Calculated properties

When YPbPI2 (space group P-6m2) is calculated with PBE+D3(BJ), the formation energy is -0.64 eV atom⁻¹.
We ran DFT-PBEsol on Sn2HfRuO6 (space group C2/m) and found that its formation energy is -1.79 eV atom⁻¹.
When Cu8S7Se (space group P3m1) is calculated with SevenNet-l3i5 (machine-learned potential) (remark: without LO-TO splitting), the highest Γ-point phonon frequency is 314 1/cm.
When PbSi3C4 (space group P3m1) is calculated with DFT-PBE, the electron effective mass is 0.35 m_e.